DFT results

* strontium hafnium manganese oxide (Sr₃HfMn₂O₉) (P4mm), under biaxial strain of -0.75% in the (001) plane: r2SCAN+rVV10 net magnetic moment μ 0.00 μB/atom
* Fe3CoPt4 (C2/m), -0.5% uniaxial strain along [001]: PBEsol net magnetic moment μ 1.55 μB/atom
* thallium cobalt titanium fluoride (TlCoTiF₇) (Cmcm): PBE+U net magnetic moment μ 0.30 μB/atom
* ruthenium niobium oxide (RuNbO₄) (Cmmm), +1.6% axial strain in the [100] direction: HSEsol net magnetic moment μ 0.18 μB/atom
* Cu-Co compound Cu₃Co (P4/mmm): LDA (VWN) net magnetic moment μ 0.35 μB/atom
* molybdenum rhenium telluride (MoReTe₄) (P6̄m2), under 2 GPa: PBE (remark: doubtful) net magnetic moment μ 0.10 μB/atom
* iron cobalt boride (FeCoB₂) (Amm2), under uniaxial strain of +2% in the [100] direction, other dimensions fixed: PBE net magnetic moment μ 0.19 μB/atom
* Cr-Mn-Pt-Cd compound CrMnPt₂Cd₂ (Pm): optB88-vdW net magnetic moment μ 0.00 μB/atom
* NiIr (R-3m), on the lattice of NiCu: PBE net magnetic moment μ 0.00 μB/atom
* titanium vanadium oxide (TiVO₄) (I4̄m2), under +2.25% shear between [110] and [001]: r2SCAN net magnetic moment μ 0.17 μB/atom
* O'3-NaNiO2 (C2/m): WC net magnetic moment μ 0.25 μB/atom
* Cr-Mn-Bi compound CrMnBi₂ (Pnnm): PBEsol net magnetic moment μ 1.53 μB/atom
* SbFeO₂F₂ (C2/c), under 8 GPa: WC net magnetic moment μ 0.00 μB/atom
* manganese zirconium oxide (MnZrO₃) (R3c), under biaxial strain of -2% in the (0001) plane: PBE net magnetic moment μ 0.00 μB/atom
* cubic perovskite lanthanum iron oxide, under 4 GPa: WC (remark: doubtful) net magnetic moment μ 0.54 μB/atom [expt.: LaFeO3 (orthorhombic perovskite, Pnma) at ambient pressure: saturation moment per atom 0.0088 μB (single crystal, in a saturating field, weak ferromagnetic moment of canted antiferromagnet)]
* calcium iron boride (Ca₂Fe₂₁B₆) (Fm3̄m): PBE net magnetic moment μ 1.51 μB/atom
* Fe-Pd-Pt-Ni compound FePdPtNi (Pmmm), fixed FeCoPtNi cell: PBE net magnetic moment μ 1.10 μB/atom
* vanadium(IV) oxide (VO₂) (Fm3̄m), under 6 GPa: PBE net magnetic moment μ 0.33 μB/atom
* TiPt6Si6 (P6/mmm), at 10 GPa: PBE net magnetic moment μ 0.04 μB/atom
* Mn-Au compound MnAu₂ (I4/mmm), +2.4% (001) biaxial strain, out-of-plane dimension fixed: optB86b-vdW net magnetic moment μ 1.36 μB/atom [expt.: unstrained MnAu2 (tetragonal, I4/mmm): saturation moment per atom 1.13 μB (in a saturating field, field-induced ferromagnetic state, fields up to 300 kOe, pulsed-field magnetization)]
* CoMnCSe (Pmn2₁), fixed CoMnCTe cell: optB86b-vdW net magnetic moment μ 0.60 μB/atom
* Fe₃AsO₇ (R3m), AFM, alternating (0001) planes: PBE net magnetic moment μ 0.00 μB/atom
* Mn-Fe-Pt compound Mn₂FePt₃ (Pmmm): PBEsol (remark: not the ground state; doubtful) net magnetic moment μ 1.88 μB/atom
* strontium manganese indium oxide (Sr₅Mn₂InO₁₀) (I4/mmm): PBE+U net magnetic moment μ 0.39 μB/atom